Q: What does r²SCAN give for Pd2CuAg (R-3m)?
A: The density ρ is 10.87 g/cm^3, the energy above the convex hull of competing phases is 27 meV per atom, the energy of cohesion is 3.81 eV atom⁻¹ and the D(EF) is 0.47 per eV per atom.

Q: What does r²SCAN give for BaRhCu2Al2 (P4/nmm)?
A: The density ρ is 5.49 g/cm^3, the energy above the convex hull of competing phases is 177 meV per atom, the energy of cohesion is 4.10 eV atom⁻¹ and the D(EF) is 0.40 per eV per atom.

Q: What does r²SCAN give for ordered Na1.5Li0.5ZrO3 (C2/m)?
A: The density ρ is 4.12 g/cm^3, the energy above the convex hull of competing phases is 5 meV per atom and the energy of cohesion is 5.61 eV atom⁻¹.

Task: estimate the r²SCAN result for TiTc2 (I4/mmm).
Answer: density ρ 9.23 g/cm^3, energy above the convex hull of competing phases 18 meV per atom, energy of cohesion 6.14 eV atom⁻¹ and D(EF) 0.60 per eV per atom

Q: What does r²SCAN+rVV10 give for La5Bi2O12 (C2/m)?
A: The density ρ is 6.91 g/cm^3, the energy above the convex hull of competing phases is 87 meV per atom, the energy of cohesion is 6.03 eV atom⁻¹ and the D(EF) is 0.12 per eV per atom.

Q: What does r²SCAN give for CaBiReO6 (P21)?
A: The density ρ is 6.44 g/cm^3 and the energy of cohesion is 5.25 eV atom⁻¹.

Task: estimate the GGA-PBEsol result for Hf2ReZn (Fm-3m).
Answer: density ρ 14.59 g/cm^3 and D(EF) 0.49 per eV per atom

Q: What does r²SCAN give for TiCoGe (F-43m)?
A: The density ρ is 6.70 g/cm^3, the energy above the convex hull of competing phases is 121 meV per atom, the energy of cohesion is 4.87 eV atom⁻¹ and the D(EF) is 0.88 per eV per atom.

Q: What does r²SCAN give for PaTaC2 (R-3m)?
A: The density ρ is 13.53 g/cm^3, the energy above the convex hull of competing phases is 42 meV per atom, the energy of cohesion is 8.07 eV atom⁻¹ and the D(EF) is 0.41 per eV per atom.

Task: estimate the r²SCAN result for ordered MoGa0.5Al0.5Ge (C2).
Answer: density ρ 8.01 g/cm^3, energy above the convex hull of competing phases 23 meV per atom, energy of cohesion 4.43 eV atom⁻¹ and D(EF) 0.60 per eV per atom

Q: What does r²SCANh give for Ag15InAl16Se24S8 (P1)?
A: The density ρ is 4.70 g/cm^3 and the energy above the convex hull of competing phases is 25 meV per atom.

Task: estimate the GGA-PBEsol result for niobium(III) nitride (P-62m).
Answer: density ρ 7.89 g/cm^3, energy above the convex hull of competing phases 5 meV per atom and D(EF) 0.15 per eV per atom
Measurements on NbN (phase not stated) find a density of 8.4 g/cm³ (298 K).

Task: estimate the r²SCAN result for SrMg2Ni9 (P4/mbm).
Answer: density ρ 6.82 g/cm^3, energy above the convex hull of competing phases 12 meV per atom, energy of cohesion 4.01 eV atom⁻¹ and D(EF) 0.53 per eV per atom

Task: estimate the r²SCAN result for BeWN2 (P63mc).
Answer: density ρ 10.35 g/cm^3, energy above the convex hull of competing phases -92 meV per atom and energy of cohesion 6.25 eV atom⁻¹

Q: What does r²SCAN+U give for NiMnAl2O6 (R3)?
A: The density ρ is 4.87 g/cm^3 and the energy above the convex hull of competing phases is 18 meV per atom.

Task: estimate the r²SCAN result for Ba2Si3O8 (P21/c).
Answer: density ρ 3.93 g/cm^3, energy above the convex hull of competing phases 12 meV per atom and energy of cohesion 6.33 eV atom⁻¹
In experiments on it, the density is 3.93 g/cm³.

Task: estimate the r²SCAN result for Mn8CoNiPt6 (Fmm2).
Answer: density ρ 12.75 g/cm^3, energy above the convex hull of competing phases 47 meV per atom, energy of cohesion 4.92 eV atom⁻¹ and D(EF) 0.29 per eV per atom

Q: What does r²SCAN give for CsBiO2 (Pbcm)?
A: The density ρ is 6.04 g/cm^3, the energy above the convex hull of competing phases is 38 meV per atom and the energy of cohesion is 3.58 eV atom⁻¹.

Q: What does r²SCAN give for ZnBeSc(PO4)F4 (I-4m2)?
A: The density ρ is 3.93 g/cm^3, the energy above the convex hull of competing phases is 56 meV per atom and the energy of cohesion is 5.37 eV atom⁻¹.

Q: What does r²SCAN give for Sr3GeO4(O2) (Pbcn)?
A: The density ρ is 4.80 g/cm^3, the energy above the convex hull of competing phases is 30 meV per atom and the energy of cohesion is 5.15 eV atom⁻¹.

Task: estimate the r²SCAN+U result for Ti22Ta2O49 (Pmm2).
Answer: density ρ 4.39 g/cm^3 and energy above the convex hull of competing phases 28 meV per atom

Q: What does GGA-PBEsol give for YRhAgSi (Cmcm)?
A: The density ρ is 7.37 g/cm^3, the energy above the convex hull of competing phases is 45 meV per atom and the D(EF) is 0.53 per eV per atom.

Task: estimate the r²SCAN result for W27C26O (P-6m2) (spin-unpolarized).
Answer: density ρ 15.63 g/cm^3, energy of cohesion 7.92 eV atom⁻¹ and D(EF) 0.085 per eV per atom

Task: estimate the r²SCAN+rVV10 result for Cs2NaVTe4 (Fddd).
Answer: density ρ 4.18 g/cm^3, energy above the convex hull of competing phases 57 meV per atom and energy of cohesion 3.08 eV atom⁻¹

Task: estimate the GGA-PBEsol result for Pt3Si (Pnma).
Answer: density ρ 17.44 g/cm^3, energy above the convex hull of competing phases 35 meV per atom and D(EF) 0.18 per eV per atom
In the lab, it shows a density of 17.19 g/cm³ (β, CFe3 type).

Q: What does r²SCAN give for trihafnium tetranitride (Cmcm)?
A: The density ρ is 11.82 g/cm^3 and the energy of cohesion is 7.32 eV atom⁻¹.
When Hf3N4 (cubic (c-Hf3N4), I-43d) is measured, the density is 13.06 g/cm³.

Q: What does r²SCAN give for Li2Mg5Ga4Te12 (I-4)?
A: The density ρ is 4.38 g/cm^3, the energy above the convex hull of competing phases is 12 meV per atom and the energy of cohesion is 2.99 eV atom⁻¹.

Task: estimate the GGA-PBEsol result for Rb2Nb40Sb11Te4I2 (Imm2).
Answer: density ρ 7.93 g/cm^3, energy above the convex hull of competing phases 41 meV per atom and D(EF) 0.43 per eV per atom

Task: estimate the r²SCAN+rVV10 result for Cs2Na (P-3m1).
Answer: density ρ 1.77 g/cm^3, energy above the convex hull of competing phases 61 meV per atom, energy of cohesion 0.83 eV atom⁻¹ and D(EF) 0.64 per eV per atom

Task: estimate the r²SCAN result for CuPt2Ru2IrO12 (Cmmm).
Answer: density ρ 9.11 g/cm^3, energy above the convex hull of competing phases 15 meV per atom, energy of cohesion 4.70 eV atom⁻¹ and D(EF) 0.34 per eV per atom

Task: estimate the r²SCAN+rVV10 result for AgZnGaTe3 (Cm).
Answer: density ρ 5.87 g/cm^3, energy above the convex hull of competing phases 17 meV per atom and energy of cohesion 2.93 eV atom⁻¹

Q: What does r²SCAN give for CuZr2(AsO4)3 (R-3c)?
A: The density ρ is 4.06 g/cm^3, the energy above the convex hull of competing phases is 45 meV per atom and the energy of cohesion is 5.26 eV atom⁻¹.